## Sr2Pt4CuAl3 (P-4m2), Ni substituting for Cu, 1 in 4
r²SCAN+rVV10 results
DOS within ~0.4 eV of E_F: 0.464 states/eV per atom

## mitrofanovite Pt3Te4 (R-3m), nitrogen at the tellurium position (site 2 of 2), 1 out of 16
r²SCAN results
DOS within ~0.4 eV of E_F: 0.337 states/eV per atom

## AlPt4Sr2Ge3 (P-4m2)
PBEsol results
DOS within ~0.4 eV of E_F: 0.533 states/eV per atom

## NiPtCo4 (Pmm2)
PBEsol results
DOS within ~0.4 eV of E_F: 1.112 states/eV per atom
spin polarization around the Fermi energy: -56.19 %
largest local magnetic moment (spin contribution): 1.769 μB

## ScBa2P2 (C2/c), selenium at the phosphorus position, 1 out of 12
r²SCAN+SOC results
DOS within ~0.4 eV of E_F: 0.620 states/eV per atom

## Ti3W3Al2C4 (P3m1), Mo substituting for Ti (site 3 of 3), 11.1% Mo
HSE06 results
DOS within ~0.4 eV of E_F: 0.341 states/eV per atom

## AlInZr2 (I4/mmm)
PBEsol results
DOS within ~0.4 eV of E_F: 0.681 states/eV per atom

## Al6Ni5Pt (Pmmm), neutral nickel-site vacancy (site 1 of 3), 24-atom supercell
PBEsol results
DOS within ~0.4 eV of E_F: 0.416 states/eV per atom

## AuAsTe (P-1)
PBEsol results
DOS within ~0.4 eV of E_F: 0.363 states/eV per atom

## MgY2Al (P4/mmm)
SG4 results
DOS within ~0.4 eV of E_F: 0.731 states/eV per atom

## Fe8MoHf3 (Cm), neutral iron-site vacancy (site 2 of 4), 36-atom supercell
PBEsol results
DOS within ~0.4 eV of E_F: 1.227 states/eV per atom
spin polarization around the Fermi energy: -4.97 %
total magnetic moment per cell: 29.06 μB
largest local magnetic moment (spin contribution): 1.655 μB

## SnIn2GeTe4 (P2/m), antimony at the germanium position, 1 out of 4
r²SCAN results
DOS within ~0.4 eV of E_F: 0.382 states/eV per atom

## MoTa3S7Se (R3m), neutral molybdenum self-interstitial, 36-atom supercell
OFR2 results
remark: doubtful: the cells may differ in a second way, such as a distortion that only some of them made, so their differences needn't come from the stated change
DOS within ~0.4 eV of E_F: 0.590 states/eV per atom

## TaHfK2O6 (Fm-3m), calcium at the potassium position, 1 out of 8
PBEsol results
DOS within ~0.4 eV of E_F: 0.420 states/eV per atom

## RuB2 (Pmmn), antimony at the ruthenium position, 1 out of 8
r²SCAN results
DOS within ~0.4 eV of E_F: 0.297 states/eV per atom

## Hf2Nb2C3 (P-1), neutral Nb interstitial, 35-atom cell
PBEsol results
DOS within ~0.4 eV of E_F: 0.351 states/eV per atom

## Al3CuNi2 (P4/mmm), gold at the copper position, 1 out of 4
PBEsol results
DOS within ~0.4 eV of E_F: 0.304 states/eV per atom

## Ag2Cu3Pd2 (Cm)
PBEsol results
DOS within ~0.4 eV of E_F: 0.306 states/eV per atom
mixing enthalpy with respect to C2/m Pd2Ag5 and C2/m Pd2Cu5: 50.12 meV/atom

## GaAlAg12In2 (I4/mmm)
rVV10 results
DOS within ~0.4 eV of E_F: 0.322 states/eV per atom
mixing enthalpy with respect to P4/mmm InAg6Al and P4/mmm InAg6Ga: 0.017 meV/atom

## Re4YSi2 (P4_2/mnm)
SG4 results
DOS within ~0.4 eV of E_F: 0.483 states/eV per atom

## CoRhSrO6 (P312), neutral rhodium self-interstitial, 27-atom supercell
r²SCAN results
remark: doubtful: the average over energy may be far from the value at the Fermi level itself, and can even change the other way
DOS within ~0.4 eV of E_F: 0.470 states/eV per atom
spin polarization around the Fermi energy: -33.68 %

## Ir2Co2PtAl5 (P-1), Pb substituting for Al (next to 6 Al, 3 Co, 4 Ir and 1 Pt), 1 in 15
r²SCAN+SOC results
DOS within ~0.4 eV of E_F: 0.332 states/eV per atom

## ZrTa3C4 (I4/mmm), neutral Ta vacancy (site 1 of 2), 40-atom cell
WC results
DOS within ~0.4 eV of E_F: 0.266 states/eV per atom

## Sn3InAu2 (P-6m2), neutral antisite tin on the indium sublattice, 36-atom supercell
WC results
DOS within ~0.4 eV of E_F: 0.433 states/eV per atom